First-principles data

h-BN-like Zn0.67Mg0.33O with 4.17% Ga and 2.08% compensating vacancies on the cation sublattice, constrained to be planar, zero pressure, one Zn29Mg16Ga2O48 SQS | r2SCAN+rVV10 | ECN of O 4.6 | mean bond distance of O to its bonded neighbours 2.025 Å
rearranged form of bare C54-TiSi2(001), after adsorbing 0.6 Br per nm², reaction Br(g) → Br(surface), 1.57 nm² surface cell | r2SCAN+rVV10 (remark: not checked against measurements; a rebuilt layer, which a real surface needn't reach) | integral reaction energy at this coverage, averaged from zero coverage -3.73 eV
ordered In0.5Ga0.5As, PKA on the In sublattice, ZB with CuAu ordering, 4 As nearest neighbours, 144-atom cell, 0 K, PKA direction [-0.52 -0.3 1], 24° off the nearest-neighbour bond, straight-line miss distance 1.1 Å at the As atom 2.4 Å ahead | r2SCAN molecular dynamics | maximum excursion d_max of the primary knock-on atom (PKA) following a recoil of 17.2 eV 3.38 Å
a shorted capacitor of polar (Pca21) Hf0.5Zr0.5O2 (001) between Ti-ended TiN(111) electrodes, 8 cation planes thick, ordered alloy, rock-salt TiN strained to fit the film, abrupt single-domain model, polarization counted from cubic fluorite, polarized from bottom to top, with one added O atom between cation planes 4 and 5 from the bottom, one per 79 Å², neutral cell, planes counted from the interface that the polarization points away from | r2SCAN+rVV10 (remark: not checked against measurements; the added atom left the layer that it was put in; the film became distorted at an interface) | layer-averaged cation Bader charge (cation layer 7) 2.64 e | layer-averaged cation Bader charge (cation layer 8) 1.98 e
aqueous reaction Si(CH3)F2-OSiH3 + H2O (Si–O cleavage, low-k organosilicate cluster model), associative pathway in pure water, 3 extra explicit H2O | ωB97M-V/SMD//B3LYP-D4 (remark: this method missed its lab check; the change with temperature is unreliable) | activation free energy at 80 °C (largest rise from the reactants or any earlier minimum) 83.4 kJ/mol | log10 of the Eyring rate constant per bond (s⁻¹) in pure water at 80 °C 0.5 | activation free energy at 160 °C (largest rise from the reactants or any earlier minimum) 97.6 kJ/mol | log10 of the Eyring rate constant per bond (s⁻¹) in pure water at 160 °C 1.2
CH3NH2 on Si/Ti-terminated Ti5Si3(0001) | detailed balance with unit sticking on RPBE//rev-vdW-DF2 (remark: the same calculation in rev-vdW-DF2 missed its lab check on binding energies; the program warned about an electronic state) | lg(k_des/s⁻¹) at T = 200 °C 8.4 | lg(k_des/s⁻¹) at T = 300 °C 9.7 | lg(k_des/s⁻¹) at T = 400 °C 10.7
beta-Ga2O3, S(O), charge +1, spin 1/2, on the O site with 3 Ga at a mean 1.91 Å, about C1 symmetry, nucleus: Ga with 3 O at 1.80 to 1.83 Å and 1 S at 2.22 Å, 2.22 Å from the atom with the most spin | HSE06 (remark: this charge is never the stable one; the isotropic part lacks core polarization) | smallest-magnitude principal value of the ⁶⁹Ga hyperfine tensor -39.6 MHz | gallium-69 hyperfine parameter along the principal axis of second-strongest coupling -41.4 MHz | largest-magnitude principal value of the ⁶⁹Ga hyperfine tensor -44.7 MHz
ordered Hf0.5Zr0.5O2 (P-1), Br(O), chemically ordered alloy, 2i lattice site, neighbour shell of 1 Hf, 2 Zr and 1 O with mean radius 2.20 Å | r2SCAN | Br–O nearest-neighbour bond length for charge +3 2.02 Å | displacement of Br from the lattice site in charge state +3 1.50 Å
an extra In atom in amorphous In2O3, Fermi level at mid-gap | r2SCAN (remark: not checked against measurements; a learned potential made the glass) | energetically favored charge state 3 e
BN (F-43m), (Mg(B)–Be(B)) defect complex, charge -1, spin 1/2, about Cs symmetry, nucleus: Mg with 4 N at 1.82 to 1.85 Å, part of the defect, 1.85 Å from the atom with the most spin | PBEsol on HSE06 geometries | ²⁵Mg nuclear quadrupole coupling constant 10.5 MHz | Voronoi atomic spin population ρ 0.029 electrons
ferroelectric o-phase (Pca21) Hf0.5Zr0.5O2 (001) layer between two grounded O-terminated RuO2 (100) contacts, 10 cation planes thick, ordered alloy, rutile RuO2 strained to fit the film, abrupt single-domain model, polarization counted from cubic fluorite | RPBE on r2SCAN+rVV10 geometries (remark: not checked against measurements; sensitive to spin) | normal component of the electric field within the film (negative if directed against the polarisation) -6.5 MV/cm
NaCl-type AlN with 16.7% Li and 16.7% P substitution on the cation sublattice, zero pressure, one Al32Li8P8N48 SQS | r2SCAN+rVV10 | mean Bader charge on Al atoms 2.54 e | mean Bader charge on P atoms 3.35 e | mean Bader charge on Li atoms 0.88 e | mean Bader charge on N atoms -2.40 e